DFT results

crystal & symmetry & functional & remark & dominant facet family's share of the equilibrium crystal shape (ECS) area [%] \\
\hline
Pt2Mo-type VNi$_{2}$ & - & r²SCAN & 55% if the elements aren't told apart & 34 \\
Fe3Co & P4/mmm & r²SCAN+rVV10 & 36% if the elements aren't told apart & 24 \\
Th$_{5}$PSe$_{4}$ & #139 & r²SCAN+rVV10 & 100% if the elements aren't told apart & 66 \\
In$_{3}$AlN$_{4}$ & #8 & r²SCAN & - & 30 \\